Computed values

Formula  Symmetry  Functional  Result
As$_2$K$_3$MgRb  R3m  DFT-PBEsol  compression modulus 15 GPa
Al$_6$As$_7$B  R3m  PET-OMat-S (machine-learned potential)  formation enthalpy -0.32 eV/atom